Calculated properties

PBE run on Sn2GeTe3 (space group P-3m1, #164), +1.6% uniaxial strain along [1-100] finished: energy relative to the unstrained structure = 1.369 meV atom⁻¹, uniaxial stress (tension positive) = 0.952 GPa
GFN1-xTB (tight binding) run on TiRu3O8 (space group C2/m), -3% uniaxial strain along [001] finished: energy relative to the unstrained structure = 2.517 meV atom⁻¹, uniaxial stress (tension positive) = -3.605 GPa